- CdGeAs2 (100) covered by LiO (0001): r2SCAN+rVV10 work of separation (WoS) 0.636 J/m2, minimum atom–atom distance between film and substrate 2.34 Å, dipole-induced potential shift at the interface -1.29 eV
- PrOBr (001) covered by AlInP2 (001) [zincblende (100)]: r2SCAN+rVV10 work of separation (WoS) 0.447 J/m2, minimum atom–atom distance between film and substrate 3.03 Å, dipole-induced potential shift at the interface 0.186 eV
- cubic CdSe (110) covered by TiO2 (110) [P42/mnm]: r2SCAN+rVV10 work of separation (WoS) 0.279 J/m2, minimum atom–atom distance between film and substrate 2.48 Å, dipole-induced potential shift at the interface -0.492 eV
- AgCoO2 (10-10) covered by cubic CdS (110): r2SCAN+rVV10 work of separation (WoS) 0.805 J/m2, minimum atom–atom distance between film and substrate 2.21 Å, dipole-induced potential shift at the interface -0.171 eV
- BaO (100) covered by SrZn2P2 (10-11): r2SCAN+rVV10 work of separation (WoS) 0.923 J/m2, minimum atom–atom distance between film and substrate 2.07 Å, dipole-induced potential shift at the interface 2.25 eV
- Cu (100) covered by TiSe2 (0001): r2SCAN+rVV10 work of separation (WoS) 1.35 J/m2, minimum atom–atom distance between film and substrate 2.40 Å, work function difference (film minus the substrate) 0.847 eV
- SrV2O6 (100) covered by cubic ZrO2 (111): r2SCAN+rVV10 work of separation (WoS) 0.339 J/m2, minimum atom–atom distance between film and substrate 2.28 Å, dipole-induced potential shift at the interface 0.604 eV
- tetragonal PbTiO3 (100) covered by BaWO4 (001): r2SCAN+rVV10 work of separation (WoS) 1.16 J/m2, minimum atom–atom distance between film and substrate 2.15 Å, dipole-induced potential shift at the interface -0.306 eV
- Pmmn Cu3Al(001) on P63mc CdS(10-10): r2SCAN+rVV10 (remark: this method failed a lab check: work of separation) work of separation (WoS) 1.06 J/m2
- TaMoN (001) covered by V (100): r2SCAN+rVV10 work of separation (WoS) 4.99 J/m2, minimum atom–atom distance between film and substrate 1.95 Å, work function difference (film minus the substrate) 1.00 eV
- ZrN (100) covered by CuAl2 (110): r2SCAN+rVV10 work of separation (WoS) 1.77 J/m2, minimum atom–atom distance between film and substrate 2.01 Å, work function difference (film minus the substrate) 2.16 eV
- HfS2 (0001) covered by Au (111): r2SCAN+rVV10 (remark: this method failed a lab check: work of separation) work of separation (WoS) 0.508 J/m2
- Pm-3m SrHg(110) on Fm-3m SrF2(110), fit 2: r2SCAN+rVV10 (remark: this method failed a lab check: work of separation) work of separation (WoS) 0.860 J/m2
- P4/mmm FePt(001) on Pnnm RuP2(101): r2SCAN+rVV10 (remark: this method failed a lab check: work of separation) work of separation (WoS) 4.13 J/m2
- Mg (0001)/anti-CdI2-structured Ta2C (01−11) stack: r2SCAN+rVV10 interfacial cleavage energy 2.52 J/m2, metal–substrate work of adhesion W_a (not exceeding 2σ_metal) 1.33 J/m2, angle of contact 0 °, metal–substrate distance 2.21 Å
- Rh2P (100) covered by CoGa3 (001): r2SCAN+rVV10 work of separation (WoS) 4.52 J/m2, minimum atom–atom distance between film and substrate 2.43 Å, work function difference (film minus the substrate) -0.316 eV
- ZrW2 (111) covered by Zr (10-10), coincidence cell 2: r2SCAN+rVV10 work of separation (WoS) 5.91 J/m2, minimum atom–atom distance between film and substrate 2.90 Å, work function difference (film minus the substrate) -1.18 eV
- NiAl (110)/rock salt-structured NbC (001) stack: r2SCAN+rVV10 interfacial cleavage energy 2.18 J/m2, metal–substrate work of adhesion W_a (not exceeding 2σ_metal) 2.18 J/m2, angle of contact 84.8 °, metal–substrate distance 1.94 Å
- CuPN2 (110) covered by Cu3PSe4 (010): r2SCAN+rVV10 work of separation (WoS) 0.877 J/m2, minimum atom–atom distance between film and substrate 1.94 Å, dipole-induced potential shift at the interface -0.529 eV
- Im-3m Li(110) on P63/m Nb3S4(10-10), fit 2: r2SCAN+rVV10 work of separation (WoS) 1.97 J/m2, minimum atom–atom distance between film and substrate 2.38 Å, work function difference (film minus the substrate) -1.71 eV
- NaBiO3 (0001) covered by AlP (110): r2SCAN+rVV10 work of separation (WoS) 0.208 J/m2, minimum atom–atom distance between film and substrate 2.86 Å, dipole-induced potential shift at the interface 0.518 eV
- TiO2 (110) [P42/mnm] covered by TiP2S6 (110): r2SCAN+rVV10 work of separation (WoS) 0.0934 J/m2, minimum atom–atom distance between film and substrate 1.62 Å, dipole-induced potential shift at the interface 0.134 eV
- Ba4Sb2O (101) covered by Mo2C (010): r2SCAN+rVV10 (remark: this method failed a lab check: work of separation) work of separation (WoS) 1.65 J/m2
- Ba3GeO (010) covered by Ca (100): r2SCAN+rVV10 (remark: this method failed a lab check: work of separation) work of separation (WoS) 0.859 J/m2
- Sc2O3 (110) covered by Ag2O (110): r2SCAN+rVV10 work of separation (WoS) 1.49 J/m2, minimum atom–atom distance between film and substrate 2.09 Å, dipole-induced potential shift at the interface 0.0377 eV
- Fm-3m Ir2P(100) on P63/mmc Ru(10-10): r2SCAN+rVV10 work of separation (WoS) 5.59 J/m2, minimum atom–atom distance between film and substrate 2.54 Å, work function difference (film minus the substrate) 0.498 eV
- Cs2HgO2 (110) covered by Co2Si (001): r2SCAN+rVV10 (remark: this method failed a lab check: work of separation) work of separation (WoS) 1.65 J/m2
- Ni(111) on HfSiO4(101) (zircon structure): r2SCAN+rVV10 (remark: this method failed a lab check: a work of adhesion's change between two substrates) interfacial cleavage energy 1.51 J/m2, metal–substrate work of adhesion W_a (not exceeding 2σ_metal) 1.51 J/m2, angle of contact 113 °
- Im-3m Mo(110) on P63mc PbI2(0001), fit 2: r2SCAN+rVV10 (remark: this method failed a lab check: work of separation) work of separation (WoS) 1.14 J/m2
- I4/mmm In(110) on P63/mmc Ti2GaC(0001), fit 2: r2SCAN+rVV10 work of separation (WoS) 3.04 J/m2, minimum atom–atom distance between film and substrate 2.82 Å, work function difference (film minus the substrate) -0.703 eV
- Cr3C2 (001) covered by PrHg (110): r2SCAN+rVV10 work of separation (WoS) 3.11 J/m2, minimum atom–atom distance between film and substrate 2.65 Å, work function difference (film minus the substrate) -1.31 eV
- K (100) covered by CuSe2 (010): r2SCAN+rVV10 work of separation (WoS) 1.43 J/m2, minimum atom–atom distance between film and substrate 2.96 Å, work function difference (film minus the substrate) 3.03 eV